First-principles data

When the Shockley partial with its Burgers vector at 90° to the dislocation line in C (space group Fd-3m) (Burgers vector 1/6⟨112⟩, line along ⟨110⟩, glide plane (111), core structure: glide set, with the single-period reconstruction, dipole array with cores 12 Å apart) is calculated with HSE06 on r²SCAN geometries (remark: not checked against measurements), the E_core + Eel + ESF per unit length of dislocation is 2.258 eV/Å.
When HNMe2 adsorbed on bare α-quartz SiO2(0001), closed by siloxane bridges (non-dissociative adsorption, θ = 0.70 nm⁻²) is calculated with rev-vdW-DF2//r²SCAN+rVV10 (remark: not checked against measurements), the adsorption energy, negative when adsorption is favourable is -0.28 eV.
When a C atom (bonded to F and 2 C, and to Hf of the surface) of intact adsorbed hexafluorobutadiene on hydroxylated (-111) surface of monoclinic HfO2 with 2.3 terminal and 2.3 bridging OH groups per nm² (surface concentration Γ = 0.76 nm⁻²) is calculated with HSE06 ΔSCF on r²SCAN+rVV10 geometries (remark: not checked against measurements; a bond of the surface opens), the core-level C 1s binding-energy shift (relative to C bonded to 2 C and F in gaseous C4F6) is -3.30 eV.
When the gas-phase EI fragmentation pathway WHF + e⁻ → WH + F⁺ + 2e⁻ is calculated with CCSD(T)//ωB97X-D3(BJ) (remark: not checked against measurements), the thermochemical onset at 0 K is 22.92 eV.
When a Zn atom (neighbours O at 1.84, 1.89 and 1.97 Å; nearest metal Zn at 2.80 Å; 2.35 Å from the defect) at an O vacancy (charge +2; the missing O was bonded to 2 In and 1 Zn; nearest metals In at 2.3 Å, Zn at 2.3 Å, In at 2.7 Å, Zn at 2.8 Å and Zn at 2.9 Å) in amorphous In-Zn-O with In:Zn = 1:3 is calculated with HSE06 on r²SCAN geometries (remark: such values missed their lab check; a learned potential made the glass), the ⁶⁷Zn NMR quadrupolar coupling parameter C_Q is 53.7 MHz and the EFG asymmetry parameter η is 0.49.
We ran DFT (PBEsol) on Se on Si's site in diamond cubic Si (space group Fd-3m) (charge +1, 1 unpaired electron) (remark: from a small supercell, whose images affect the defect strongly) and found that its on-site force constant of Se along the softest direction is 6.7 eV/Å², its on-site IFC of Se (intermediate axis) is 6.7 eV/Å² and its on-site IFC of Se (stiffest axis) is 7.3 eV/Å².
We ran rev-vdW-DF2 on the reaction Ir(EtCp)(cod)* → Ir(cyclo[C(CHCH3)CHCHCHCH])(cod)* + H* on Ir(211) (cod: 1,5-cyclooctadiene) and found that its d(C–H) at the transition state for the bond being cleaved is 1.56 Å, its modulus of the imaginary harmonic frequency of the transition structure on a rigid slab is 735 cm^-1, its transition-state net Bader charge of the adsorbate is -0.10 e and its zero-point vibrational energy correction to the forward reaction barrier is -0.12 eV.
When missing oxygen atom in an amorphous InGaZnO4 network quenched at 3 K/ps (EF at the CBM, referenced to ½O2) is calculated with HSE06 (relaxed in HSE06) (remark: a learned potential made the glass; not checked against measurements; some of its traps are shallow in r2SCAN, and may ionise in a larger cell), the standard deviation of the defect formation energy across sites (q = 0) is 0.41 eV.
When the reaction InH2* + F* + H2(g) → InH3* + HF(g) at a top In atom (originally bonded to 3 O and 3 F) on fluorinated bixbyite In2O3(111), with 3.4 F per nm² (1.78 nm² cell) is calculated with RPBE//r²SCAN+rVV10 (remark: not checked against measurements; a state may be metastable), the ligand-uptake reaction energy is 1.26 eV.
When W on Ge's site in α-GeTe (space group R3m) is calculated with DD-RSH-CAM (remark: spin-orbit coupling matters here, and is left out; a less sure level; may be too deep; less sure for a partly filled d or f shell; this method missed its lab check), the E(+1/0) - E_VBM is 0.53 eV and the E_CBM - E(+1/0) is 0.01 eV.
We ran RPBE//rev-vdW-DF2 on the reaction cyclo[CCCHCHCH]* → CCHCHCHC* on Al-terminated γ-TiAl(110) and found that its transition-state energy relative to the adsorbed reactant is 0.28 eV.
We ran one-shot HSE06 on r²SCAN+rVV10 orbitals and geometries on an unsupported (010) thin film of brookite-phase TiO2 with 4 cation layers (orientation given in the axes of a 9.2 × 5.4 × 5.1 Å cell, both faces clean) (remark: not checked against measurements; the k-mesh can miss a band edge) and found that its VBM depth below the mean vacuum level of the two faces is 8.41 eV.
When glide by [100] on the (010) slip plane of NbP (space group I4_1md) (cut between adjacent atomic planes with a spacing of 1.67 Å) is calculated with r2SCAN meta-GGA (remark: not checked against measurements), the unstable stacking fault energy γ_usf with relaxation only normal to the slip plane is 2510 mJ/m², the fraction of the full slip at which the generalized stacking fault energy peaks, relaxed only along the normal is 0.5 and the theoretical shear strength from the maximum slope of the γ-surface slip path, with relaxation only perpendicular to the slip plane is 26.06 GPa.
When the reaction N-H* + HfCl4 → N-HfCl3* + HCl on amorphous Si3N4 film surface with NH2 and NH site densities of 4.3 and 4.3 nm⁻², respectively (slab cell with a surface area of 1.16 nm²) is calculated with ωB97M-V//r²SCAN+rVV10 (remark: not checked against measurements; its edge-sharing tetrahedra may be unusually reactive; one patch of a glass that a learned potential made; the slab has a lower form), the reaction energy from the separated reactants to the adsorbed products is -1.36 eV, the overall energy change of reaction from isolated reactants to isolated products is -0.99 eV and the desorption energy E_des of the gas-phase product is 0.37 eV.
When the reaction Cl* + H* → HCl(g) (recombinative desorption) at neighbouring atoms of two dimers in one row (Si-Cl and Si-H) on otherwise H-capped Si(001)-(2×1) slab in which one P replaces the other atom of the first atom's dimer (no H on P, 2.36 nm² surface cell) is calculated with r²SCAN+rVV10 (remark: not checked against measurements), the ΔE to the non-interacting products (reaction energy) is 3.21 eV.
When the gas-phase dissociative ionization e⁻ + In(allyl)Me2 → InMe2⁺ + allyl + 2 e⁻ is calculated with B2GP-PLYP-D3(BJ)//ωB97X-D3(BJ) (remark: not checked against measurements), the thermochemical onset at 0 K is 7.88 eV.
We ran RPBE ΔSCF on r²SCAN+rVV10 geometries on a C atom (in C3H7Cl2Si; bonded to 2 H, C and Si) of reacted Si(nPr)Cl3 (split into C3H7Cl2Si (on O) and Cl (on Mo)) on Mo(110)-(2×1)-O (θ = 1/2, 3-fold hollow sites) (surface concentration Γ = 0.89 nm⁻²) (remark: not checked against measurements; other products may be lower) and found that its core-level C 1s binding-energy shift (relative to C bonded to 2 H, C and Si in gaseous Si(nPr)Cl3, after adding the adsorbate-free surface's work function) is -1.10 eV.
We ran RPBE//rev-vdW-DF2 on the decomposition of chemisorbed or physisorbed AlHF2 to surface-bound AlHF and F on Al/Co-terminated CoAl(110) and found that its transition-state energy relative to the adsorbed reactant is 0.74 eV and its TS energy vs. gas-phase reactant is -1.33 eV.
We ran r²SCAN-D4//ωB97X-D3(BJ) on the gas-phase dissociative electron attachment e⁻ + SiF3(OSiMe3) → SiF3 + OSiMe3⁻ (remark: not checked against measurements) and found that its thermochemical onset at 0 K is 3.19 eV.
When gaseous GaF2Br is calculated with RPBE//r²SCAN+rVV10 (remark: only r2SCAN+rVV10 has a lab check's verdict), the dimerization energy per dimer, negative if bound is -1.08 eV.
When a surface O atom (bonded to H and 2 Al, and to Al of the adsorbate; donating 2 H bonds to O; level with the adsorbate-free surface's top heavy atom) beside intact adsorbed AlCl on hydroxylated α-Al2O3(0001) surface with 15.3 bridging OH groups per nm² (surface concentration Γ = 0.73 nm⁻²) is calculated with PBEsol ΔSCF on r²SCAN+rVV10 geometries (remark: its lab check passed, but had no case like this; partly dissociated, with a bond stretched by over 18%), the binding energy Eb of the oxygen 1s level with respect to the vacuum level of the surface without adsorbates (calibrated to one measured line) is 535.96 eV and the XPS chemical shift of O 1s from the substrate component is 1.62 eV.
When the polar dissociation of an isolated ZrBr2 molecule to ZrBr⁺ and Br⁻ by electron impact is calculated with r²SCAN-D4//ωB97X-D3(BJ) (remark: not checked against measurements), the thermochemical onset at 0 K is 7.93 eV.
When Co on W's site next to a vacancy of W in W (space group Im-3m) (in the lowest form on its migration path) is calculated with r2SCAN meta-GGA, the solute local moment is 1.8 μB and the defect-induced magnetic moment change ΔM is 2.0 μB.
We ran detailed balance with unit sticking on r²SCAN+rVV10//rev-vdW-DF2 on RuF4 adsorbed on CsCl-type RuSi(110) with Ru/Si termination (remark: the same calculation in rev-vdW-DF2 missed its lab check on binding energies) and found that its log₁₀ of the desorption rate coefficient in s⁻¹ at 200 °C is -17.1, its log₁₀ of the desorption rate coefficient in s⁻¹ at 300 °C is -10.8 and its log₁₀ of the desorption rate coefficient in s⁻¹ at 400 °C is -6.4.